Simulation summary

We ran PBEsol on r²SCAN geometries on an Mg atom inserted into amorphous NbN (relaxed from the largest voids, mean over sites) (remark: the same calculation in r2SCAN missed its lab check; a learned potential made the glass; the glass settled further at some sites; single hops understate the barrier to diffusion) and found that its lowest single-hop migration barrier is 1.36 eV. When CHOH adsorbed on the (110) face of molybdenum with an existing adlayer of 2.3 acac/nm² (1.75 nm² cell, acac: acetylacetonate) is calculated with rev-vdW-DF2 (remark: the layer has a lower arrangement that the search missed), the Bader charge on the adsorbate (net) is -0.72 e, the work function change upon adsorption, ΔΦ is -0.06 eV and the top harmonic vibrational frequency of the adsorbed species is 3238 1/cm. When the exchange reaction Sn(C2H5)2(CH3)2(g) + Zn(C2H5)2(g) → Sn(C2H5)3(CH3)(g) + Zn(C2H5)(CH3)(g) is calculated with ωB97M-V//ωB97X-D3(BJ), the κ_Eckart (highest TS, 100 °C) is 1, the κ_Eckart (highest TS, 200 °C) is 1, the κ_Eckart (highest TS, 300 °C) is 1 and the κ_Eckart (highest TS, 400 °C) is 1. We ran HSE06-D3(BJ)//r²SCAN+rVV10 on the reaction O-SiH(NMe2)2* + OH → O-SiH(NMe2)(NMeCH2)* + H2O (hydrogen abstraction by a radical; following O-H* + SiH(NMe2)3 → O-SiH(NMe2)2* + HNMe2; the grafted Si is bonded to one O of the surface) on α-cristobalite SiO2(101) with a single-silanol density of 4.9 nm⁻² (1.63 nm² cell) (remark: not checked against measurements) and found that its net energy change from isolated reactants to isolated products is -1.10 eV, its energy change on going from infinitely separated reactants to surface-bound products, before any desorb is -1.85 eV and its desorption energy of the gaseous byproduct is 0.74 eV. We ran r²SCAN + T-matrix and Boltzmann transport on interstitial Mo in zinc-blende BP (F-43m) (neutral, 1e20 defects/cm³) (remark: this method missed its lab check; rough, as an atom is too loosely held to be harmonic) and found that its ⟨τph-def⁻¹⟩ at 1.5 THz (IFC perturbation only) is 9.1 ns⁻¹, its ⟨τph-def⁻¹⟩ at 2 THz (IFC perturbation only) is 74 ns⁻¹, its ⟨τph-def⁻¹⟩ at 3 THz (IFC perturbation only) is 560 ns⁻¹, its ⟨τph-def⁻¹⟩ at 4 THz (IFC perturbation only) is 240 ns⁻¹, its ⟨τph-def⁻¹⟩ at 6 THz (IFC perturbation only) is 150 ns⁻¹ and its ⟨τph-def⁻¹⟩ at 8 THz (IFC perturbation only) is 190 ns⁻¹. When the etch step (*C)SiH3 + *Si-H → *C-*Si + SiH4(g), where the two that stay were already bonded before the step (SiH4 leaving, with a neighbour's H; once the site has reacted with 2 H2) on 4H-SiC(0001) surface with each topmost Si atom terminated by one H atom (0.98 nm² cell) is calculated with r²SCAN+rVV10 (remark: may include the relief of strain in an etched pit; on the hexagonally stacked one of this polytype's two terraces), the computed Eg (thin slab with surface states, after the step, any gaseous product desorbed) is 2.07 eV. When Zn2SnO4 (P4122) doped to 3.1×10²¹ cm⁻³ with W on the Zn sublattice (12.5% of sites) (periodic array of neutral dopants, site beside 6 O, at the undoped r2SCAN lattice, site symmetry 2, no spin-orbit coupling) is calculated with TASK on r²SCAN geometries (remark: the same calculation in HSE06 missed its lab check), the electron conductivity effective mass is 0.670 m0 and the ħω_p is 2.52 eV. When the reaction O-Mg(C5H5)* + H2O → O-Mg(OH)* + CpH (co-reactant's ligand exchange; following O-H* + MgCp2 → O-Mg(C5H5)* + CpH; the grafted Mg is bonded to two O and one OH of the surface) on hydroxylated monoclinic-phase HfO2(-111) at 2.3 terminal plus 2.3 bridging OH per nm² (1.31 nm² cell) is calculated with r²SCAN+rVV10 (remark: this method missed its lab check on barriers; a higher saddle may lie on the way; the barrier may be largely the molecule's release from another site; the saddle covers only a later part of the step), the ΔE‡ relative to the adsorbed reactants is 0.79 eV, the relative energy of the TS (separated reactants = 0) is -0.66 eV and the maximum rise in energy from any state to a later one on the full reaction and desorption profile is 1.31 eV. We ran r²SCAN+rVV10 on the band of the umbrella of CH3 bonded to Pt (the lower in wavenumber of 2 such; 2 modes per cell) at the reacting site after the step Pt(MeCp)Me3 → C9H15Pt* + H* (Pt(MeCp)Me3 dissociates at a C-H bond of the ring's methyl) on Ir(111) + 1/4 ML O (fcc hollows, 2×2) (1.0 nm² cell) (remark: such values missed their lab check in r2SCAN+rVV10; the product may have lower forms) and found that its mean harmonic wavenumber weighted by IR intensity is 1236 1/cm and its harmonic wavenumber after deuteration (H → D) is 948 1/cm. We ran HSE06 on r²SCAN geometries on anatase TiO2 (I41/amd) with Hf on 6.25% of the Ti sites (1.8×10²¹ cm⁻³) (periodic array of neutral dopants, at the undoped r2SCAN lattice, no spin-orbit coupling) (remark: not checked against measurements) and found that its number of itinerant carriers in the host bands per dopant is 0.00, its computed host Eg without dopants is 3.605 eV and its computed energy gap between the highest occupied and lowest unoccupied bands of the doped cell on the k-point mesh is 3.649 eV. When a surface Ru atom (bonded to 9 Ru, and to 2 C of the adsorbate; 1.0 Å below the adsorbate-free surface's top heavy atom) beside intact adsorbed Pt(MeCp)Me3 on Ru(0001), with a quarter layer of O in hcp hollows (2×2) (coverage 0.99 per nm²) is calculated with RPBE ΔSCF on r²SCAN+rVV10 geometries (remark: its lab check passed, but had no case like this; partly dissociated, with a bond stretched by over 18%), the Ru 3d5/2 core-level binding energy relative to EF (calibrated against one experimental peak) is 279.62 eV and the Ru 3d5/2 CLS relative to the substrate component is -0.37 eV. When Ag in an interstitial position (Ag_{i}) in ordered Ga0.25Al0.75P (P-43m) (an ordered alloy) is calculated with r²SCAN with HSE06 band edges (remark: a lower state may be missing), the highest stable defect charge state is 1 e and the minimum stable charge q_min is -1 e. When an H atom (neighbours Zn at 1.57 Å (which has 4 O); nearest O at 2.74 and 2.77 Å) at interstitial H (charge -1; as H on metal; nearest metals Zn at 1.6 Å, Ga at 2.9 Å, In at 3.0 Å, Zn at 3.0 Å and In at 3.5 Å) in amorphous In-Ga-Zn oxide (In:Ga:Zn = 2:1:2) is calculated with HSE06 on r²SCAN geometries (remark: such values missed their lab check, which had only other elements; a learned potential made the glass; usually not the lowest form at this charge), the ²H quadrupole coupling C_Q (eQV_zz/h) is 0.063 MHz and the EFG asymmetry parameter η is 0.03. We ran r2SCAN meta-GGA on P on the W site at the coincidence interface between tetragonal WSi2(110) and Ta-terminated TaN(0001) in the WC structure (substituting for W 0.7 Å from the interface plane, one solute atom per 0.71 nm², matched at 4:9 surface cells, rotated by 0.2°, TaN strained by 3.1% and 2.3%) (remark: not checked against measurements; an idealized interface, with no sites tried inside the TaN) and found that its energy change on moving the solute from a substitutional site in bulk WSi2 to the segregation site is -2.44 eV. We ran HSE06 hybrid DFT on a Fe substitutional on Al (Fe_{Al}) in 2H-aluminum nitride (charge -1, spin 2, about Cs symmetry, nucleus: Al with 4 N at 1.84 to 1.91 Å, 3.09 Å from the atom with the most spin) and found that its e²qQ/h of ²⁷Al is -4.44 MHz, its EFG asymmetry parameter η is 0.59, its Voronoi atomic spin population ρ is 0.005 electrons, its site-projected net spin of s character (PAW sphere) is 0.001 electrons, its p-projected spin magnetization within the atom's PAW sphere is 0.002 electrons and its d-projected spin magnetization within the atom's PAW sphere is 0.001 electrons. We ran r²SCAN+rVV10 on rev-vdW-DF2 geometries on an ordered monolayer of the phosphonic acid C4H11O3P (R-PO(OH)2 → RPO3H* + H*, R = butyl, H* on a surface anion) on clean rutile GeO2(110) (2.8 molecules per nm², 1 per cell) (remark: this kind of calculation missed its lab check; sensitive to the slab's thickness; such changes were mostly too negative) and found that its work function change upon coating (vacuum level shift, no band bending) is -2.42 eV. When the etch step (*Si)(*SiH)2Si(CH3) + HF(g) → (*Si)(*SiH)SiF(CH3) + *SiH2 (HF breaking the Si-Si chain bond) on H-terminated Si(110) (one H per surface Si atom) (1.25 nm² cell) is calculated with HSE06-D3(BJ)//r²SCAN+rVV10 (remark: not checked against measurements), the E_ads of the reactant (negative if bound) is -0.17 eV, the ΔE_rxn from isolated reactants to product is 0.37 eV and the reaction energy from separated reactants to product at the most favorable site found is 0.29 eV. When a Ge dangling bond (backed by two Ge and one Si) with added SH near the interface of SiO2 on relaxed Si0.25Ge0.75(001) (0.5 Å into the Si0.25Ge0.75 from interface 2) is calculated with r2SCAN meta-GGA (remark: one site in one model; shallow levels aren't counted; a lower structure may be missing; its depth differs with its charge), the stable charge state q for EF anywhere in the Si0.25Ge0.75 band gap is 0.00 e. When one impact of a neutral 50 eV Ar atom on rearranged form of amorphous Si3N4 with F and NH (incident at 30° from the normal, on a line that passes 0.63 Å from N 1.0 Å below the top and 1.27 Å from H 0.8 Å below the top, slab at 0 K, depths below the host's highest atom, negative above it) is calculated with r²SCAN molecular dynamics (remark: one trajectory, not a mean; a learned potential made the glass), the total kinetic energy of the slab atoms after 186.8 fs is 10.95 eV and the total kinetic energy of the slab atoms after 307.2 fs is 8.49 eV. We ran r2SCAN meta-GGA on Zn diffusion by exchange with a vacancy in vanadium nitride (P-6m2) (on V's site, paired with a vacancy of V) (remark: this method missed its lab check; a structure wasn't relaxed in its final electronic state) and found that its extrinsic diffusion activation energy (fixed vacancy concentration) is 2.00 eV. When C on O's site next to Sc on Hf's site in HfZrO4 (Pc) (polar orthorhombic phase, Hf and Zr in alternate (001) planes, charge +2, spin 1/2, on the O site with 1 Hf and 2 Zr at a mean 2.11 Å, about C1 symmetry, nucleus: Zr with 7 O at 2.09 to 2.26 Å, 3.21 Å from the atom with the most spin) is calculated with HSE06 hybrid DFT (remark: the isotropic part lacks core polarization), the b(⁹¹Zr) (axial hf coupling, A∥ = a + 2b) is -2.05 MHz. We ran r²SCAN+rVV10 on a bilayer of WSiGeN4 (N-Si-N-W-N-Ge-N from the bottom) on MoSi2N4 with its upper layer shifted 5/6 of the cell's long diagonal from AbBcBbA AcCbCcA stacking (sites lettered from the bottom, anions in capitals, strained to a common lattice, AbBcBbA BaAcAaB is at 1/3) (remark: not checked against measurements) and found that its relative stacking energy, referenced to AbBcBbA BaAcAaB is 65.18 meV per unit cell, its vertical separation between the closest atomic planes of neighboring layers is 3.294 angstrom and its electrostatic potential step Δφ across the slab (vacuum above minus below) is -556.8 mV. We ran r²SCAN+rVV10 on polar orthorhombic (Pca21) Hf0.5Zr0.5O2 with Ti on 12.5% of the cation sites ((111) film at +2% biaxial strain, one quasi-random Hf14Zr14Ti4O64 cell, uniform polarization reversal with oxygen crossing the cation planes, through Pbcm) (remark: this method missed its lab check; real films switch at far lower fields) and found that its forward-switching intrinsic Ec, from the steepest gradient of the energy–polarization path is 13.1 MV/cm and its intrinsic coercive field for backward switching, from the steepest slope of the energy path is 14.2 MV/cm. We ran RPBE on r²SCAN geometries on Sb on Ni's site in NiAl (Pm-3m) (remark: not checked against measurements; may not be converged with the cell's size) and found that its solution energy of Sb relative to bulk Sb and bulk Ni is 3.87 eV. When a Zn atom (bonded to 4 O at 1.97 to 2.00 Å) in amorphous In-Zn oxide (In:Zn = 1:3) (defect-free, quenched sample 6) is calculated with HSE06 on r²SCAN geometries (remark: such values missed their lab check; a learned potential made the glass), the nuclear quadrupole coupling constant C_Q of ⁶⁷Zn is 14.8 MHz. We ran PBEsol on HSE06 geometries on the Al-Mo pair (Al_{In}–Mo_{In}) in bixbyite indium oxide (Ia-3) (charge +2, spin 1/2, on the In site with 6 O at a mean 2.18 Å and the In site with 6 O at a mean 2.19 Å, about C1 symmetry, nucleus: In with 6 O at 2.11 to 2.27 Å, 3.34 Å from the atom with the most spin) (remark: the isotropic part lacks core polarization) and found that its A_iso(¹¹⁵In) is 453 MHz and its axial hyperfine parameter b for indium-115 (with A∥ = a + 2b) is 5.02 MHz. We ran r2SCAN meta-GGA on an O atom (bonded to 2 Ga and 1 Zn; 2.79 Å from the defect) at an O vacancy holding two H (charge 0; as two H on metals; the missing O was bonded to 1 In and 3 Zn; nearest metals Zn at 1.8 Å, In at 1.9 Å, Zn at 2.0 Å, Zn at 3.2 Å and Zn at 3.2 Å) in amorphous InGaZnO4 of low density (4.75 g/cm³) (remark: not checked against measurements; a learned potential made the glass; includes a lasting rearrangement of the glass; with the core hole its sign may differ) and found that its initial-state O 1s binding energy relative to the average for oxygen in the defect-free film is 0.38 eV and its change in the atom's initial-state O 1s binding energy on introducing the defect is 0.27 eV. When the reaction SiH4* + F* → SiH3* + HF* on Si-terminated C54-TiSi2(111) precovered with 15.4 F per nm² (1.36 nm² cell) is calculated with RPBE//rev-vdW-DF2 (remark: the surface itself rearranges; the layer rearranges into a lower form than its reference; the layer has a lower arrangement that the search missed; may include a further rebuilding of the surface; the products may have a lower form, or attract; a lower path may have been missed), the Ea,rev (from separately adsorbed products) is 0.02 eV. When a Mo substitutional on Ga (Mo_{Ga}) in CuAu-I ordered In0.5Ga0.5As (an ordered alloy, in its lowest form at each charge) is calculated with HSE06 hybrid DFT (remark: not checked against measurements), the relaxation volume ΔV_rel of the +1 charge state, Fermi energy at the valence band edge is 4.2 Å^3, the charge-state +1 relaxation volume, Fermi level pinned to the conduction band edge is 20.8 Å^3, the slope of defect formation energy vs. (001) biaxial tensile strain, charge state +1, Fermi level at VBM is -59 meV/% and the slope of defect formation energy vs. tensile strain, uniaxial stress loading along tetragonal [100], charge +1, Fermi level at VBM is -29 meV/%. When a vanadium substitutional on Al in Ta2AlC (P63/mmc) is calculated with PBEsol on r²SCAN geometries (remark: not checked against measurements), the solution energy of V relative to bulk V and bulk Al is 1.16 eV. When the Cd-Li pair (Cd_{Ga}–Li_{i}) in hexagonal gallium nitride (charge +1, spin 1/2, about Cs symmetry, nucleus: Ga with 4 N at 1.94 to 1.95 Å, 3.49 Å from the atom with the most spin) is calculated with r²SCAN on HSE06 geometries (remark: the isotropic part lacks core polarization; in a test radical the isotropic part was over 25% off the all-electron value), the Fermi contact term for ⁶⁹Ga is -23.5 MHz and the b(⁶⁹Ga) (axial hf term, A∥ = a + 2b) is 0.66 MHz. We ran binary-encounter-Bethe (BEB) theory on G0W0 levels//ωB97X-D3(BJ) on gaseous SiH(vinyl) (name: hydrido(vinyl)silicon) (remark: not checked against measurements) and found that its electron-impact total ionization cross section (TICS) at 70 eV is 9.55 Å², its electron-impact total ionization cross section (TICS) at 100 eV is 8.93 Å², its electron-impact total ionization cross section (TICS) at 200 eV is 6.71 Å², its electron-impact total ionization cross section (TICS) at 500 eV is 3.77 Å² and its electron-impact total ionization cross section (TICS) at 1000 eV is 2.25 Å².